Compound; Method; Remark; Distance to the nearest Mo atom (at the step's foot) [Å]; Bader charge (at the step's foot) [e]; Magnitude of its Hirshfeld spin moment (at the step's foot) [μB]
a single Mo adatom at a close-packed step, with Mg in every second site of its edge, of Mo(110); r²SCAN+rVV10; "the adatom is metastable, as it's lower once it enters or rearranges the surface; the slab's magnetism may be an artefact; the added element's arrangement is assumed"; 2.42; -0.35; 0.02